* Rb$_3$Sn$_4$ (space group Immm): DFT (r2SCAN) magnetic moment per atom 0.00 Bohr magnetons per atom